Calculated properties

Q: What does ωB97M-V/SMD//B3LYP-D4 give for hydrolysis of the Si–O bond in the SiO2 cluster model Si(OSiH3)2Cl-OSiH3 by H2O in aqueous solution (associative pathway in pure water, 3 extra explicit H2O) (remark: this method missed its lab check)?
A: The gas-phase electronic part of the Gibbs energy barrier at 25 °C is 31.6 kJ/mol, the continuum solvation part of the Gibbs energy barrier at 25 °C is -24.7 kJ/mol, the zero-point part of the Gibbs energy barrier at 25 °C is 3.3 kJ/mol, the thermal enthalpy part of the Gibbs energy barrier at 25 °C is -4.8 kJ/mol and the entropic (-TΔS) part of the Gibbs energy barrier at 25 °C is 61.6 kJ/mol.

Task: estimate the r²SCAN with HSE06 band edges + a polaron self-interaction correction result for an aluminum-for-hafnium substitution (Al_Hf) in ordered Hf0.5Zr0.5O2 (space group P-1) (ordered alloy) (remark: a charge may not be stable; such peaks were too low in GaN; this method missed its lab check on levels).
Answer: emission peak if radiative (electron capture at charge 0) 3.07 eV

Task: estimate the r²SCAN+rVV10 result for a free-standing (100) film of 6 cation layers cut from body-centred tetragonal (P42/mnm) ZnO (indexed on a 5.5 × 5.5 × 3.3 Å cell, bare) (remark: this method missed its lab check).
Answer: change from the bulk in the spacing between cation layers 1 and 2 (counted from the surface, mean of both faces) -4.6 %, change from the bulk in the spacing between cation layers 2 and 3 (counted from the surface, mean of both faces) -1.1 % and change from the bulk in the spacing between cation layers 3 and 4 (counted from the surface, mean of both faces) -0.5 %

Q: What does HSE06 on r²SCAN geometries give for an O atom (bonded to 2 In, 1 Ga and 1 Zn; to 2 In and 1 Ga without the defect; 3.28 Å from the defect) at an O vacancy holding two H (charge +2; as one H on metal and a hydroxyl; the missing O was bonded to 3 Zn; nearest metals Zn at 1.8 Å, Zn at 2.2 Å, Zn at 2.5 Å, Zn at 3.2 Å and In at 3.7 Å) in a-InGaZnO4 obtained at a quenching rate of 270 K ps⁻¹ (remark: such values missed their lab check; a learned potential made the glass)?
A: The quadrupole coupling C_Q of ¹⁷O is 3.23 MHz.

Q: What does optB88-vdW//rev-vdW-DF2 give for an adlayer of CN on Ni(111) (0.85 nm² cell) (remark: not checked against measurements)?
A: The mean formation energy per adsorbate (1.2 per nm², against CH4(g), NH3(g) and H2(g)) is 2.10 eV, the mean formation energy per adsorbate (2.4 per nm², against CH4(g), NH3(g) and H2(g)) is 2.12 eV, the mean formation energy per adsorbate (3.5 per nm², against CH4(g), NH3(g) and H2(g)) is 2.14 eV, the mean formation energy per adsorbate (4.7 per nm², against CH4(g), NH3(g) and H2(g)) is 2.18 eV and the mean formation energy per adsorbate (11.8 per nm², against CH4(g), NH3(g) and H2(g)) is 2.96 eV.

Task: estimate the r2SCAN result for argon hopping between interstitial positions in CuAl2 (space group I4/mcm) (remark: not checked against measurements; the small cell strains the interstitial, raising its energy; the small cell strains the saddle, raising its energy).
Answer: migration barrier for diffusion along [001] (without zero-point energy) 0.29 eV and migration barrier for diffusion along [001] (with zero-point energy) 0.29 eV

Q: What does HSE06 give for an O vacancy with added 2 H near the interface of amorphous Al2O3 on amorphous InGaZnO4 (0.6 Å into the amorphous Al2O3 from interface 1) (remark: one site in one model; a lower structure may be missing; not checked against measurements)?
A: The binding energy (positive if bound) relative to 2 free H atoms (charge +2 before and after) is 4.43 eV.

Q: What does optB88-vdW//rev-vdW-DF2 give for the decomposition of chemisorbed or physisorbed COOH to surface-bound CO2 and H on Al/Rh-terminated RhAl(110) (remark: the same calculation in rev-vdW-DF2 missed its lab check)?
A: The activation barrier from the adsorbed reactant is 1.09 eV.

Q: What does PBE0-D3(BJ)//ωB97X-D3(BJ) give for the gas-phase reaction HCl + Si(O)(OSiH3)2 → SiCl(OH)(OSiH3)2 (second reactant: a molecular model of a silanone, which is an Si=O; surface modeled: silica) (remark: not checked against measurements)?
A: The reaction enthalpy at 298 K is -289.5 kJ/mol.

Task: estimate the HSE06 on r²SCAN geometries result for an O atom (bonded to 2 In, 1 Ga and 1 Zn; 2.97 Å from the defect) at an O vacancy (charge 0; the missing O was bonded to 1 In, 1 Ga and 2 Zn; nearest metals In at 1.5 Å, Zn at 2.2 Å, Zn at 2.3 Å, Ga at 2.7 Å and Zn at 3.5 Å) in amorphous mixed oxide of indium, gallium and zinc in the atomic proportions 1:1:2 (remark: such values missed their lab check; a learned potential made the glass).
Answer: quadrupole coupling C_Q of ¹⁷O -4.21 MHz

Task: estimate the optB86b-vdW on r²SCAN geometries result for silver diffusion by exchange with a vacancy in TiC (space group Fm-3m) (Ti-site substitutional–vacancy pair, vacancy also on the Ti site) (remark: not checked against measurements; a lower path may be missing; activation energies built on it missed their lab check).
Answer: migration barrier (in all three dimensions) 5.98 eV and top of the highest hop in which the guest moves (above the lowest guest-vacancy pair) 5.98 eV

Task: estimate the r²SCAN+rVV10 result for one CO2 molecule in phosphorus-doped oxide (PSG) with 1 P per 8 Si (Si32P4O74 cell) (static geometry at the minimum-energy site of one simulation cell, centre 2.86 Å from the closest atom of the guest-free glass, closest contact C···O = 2.83 Å) (remark: the glass is a bond-switching model).
Answer: Bader charge of the molecule -0.03 e, longest bond length in the molecule 1.171 Å, largest displacement of an atom of the glass 0.12 Å and strain energy of the glass 0.02 eV